First-principles data

WMo3 (Immm), (101) surface, ending in W over Mo and, on the other side, ending in Mo over Mo and Mo
functional: DFT (r2SCAN)
average surface formation energy: 3.54 J/m2
mean tensile surface stress averaged over in-plane directions: 3.2 N/m

SrInF5 (C2/c), (110) surface, ending in F over F and Sr, from the bulk band edges
functional: DFT (r2SCAN)
E$_{vac}$ − E$_{VBM}$: 9.08 eV

Ga5As3Se3 (Pmm2), Ga vacancy, site 1a at 0 0 0
functional: r2SCAN+rVV10 with HSE06 band edges
remark: further charges may be stable
ZPL energy for electron capture by the +1 charge state: 0.84 eV
reorganization energy for electron capture by the q = +1 defect: 0.62 eV
mean phonon energy of the q → q − 1 electron-capture transition with q = +1: 8 meV
lower bound on the HR factor for electron capture at charge +1: 72.9
classical barrier for nonradiative electron capture in the +1 charge state: 0.02 eV

Zr$_{6}$NiGa$_{2}$(10$\bar{1}$0) surface (P$\bar{6}$2m, no. 189), terminated by Zr over Ga
functional: DFT (r2SCAN)
average surface stress (f$_{xx}$ + f$_{yy}$)/2 (positive in tension): 1.5 N/m

Nb3Te0.5Pb0.5 (Pm-3n), random alloy
functional: DFT (r2SCAN)
volume: 18.7 Å3/atom

CdSbS$_{2}$Cl (Pnma, no. 62), Te replacing Sb ($\mathrm{Te_{Sb}}$)
functional: r2SCAN with HSE06 band edges
zero-phonon line (ZPL) for hole capture at q = 0: 1.57 eV
relaxation energy for hole capture in charge state 0: 0.79 eV
mean phonon energy E$_{ph}$ for capture of a hole by the 0 charge state: 19 meV
lower bound on the Huang–Rhys factor S for hole capture in charge state 0: 42.4
classical nonradiative hole-trapping barrier (defect charge 0 before capture): 0.19 eV
PL band maximum ħω_max for radiative capture of a VBM hole in charge state 0: 0.78 eV

MoMn2P12 (C2/c), (10-1) surface, ending in P over 3 P
functional: DFT (r2SCAN)
average surface stress (f$_{xx}$ + f$_{yy}$)/2 (positive in tension): 0.8 N/m

n = 2 Ruddlesden–Popper Sr$_{3}$Ti$_{2}$O$_{7}$, Sr vacancy diffusion, ion charge: 2, path: the easiest
functional: r2SCAN on a learned potential's paths
diffusion barrier: 1.77 eV